DFT results

crystal & system & theory & remark & ¹⁷O NMR quadrupolar coupling parameter C_Q [MHz] & electric field gradient asymmetry parameter \\
\hline
a-InGaZnO4 model prepared by cooling at 3 K/ps & O atom (bonded to 1 In, 1 Ga and 2 Zn at 1.92 to 2.13 Å), defect-free, melt-quenched sample 7 & DFT (r2SCAN) & such values missed their lab check; a learned potential made the glass & -2.18 & 0.88 \\